Calculated properties

GdWB₄ (Cmmm)
functional: PBE
total magnetic moment per atom: 0.00 μB per atom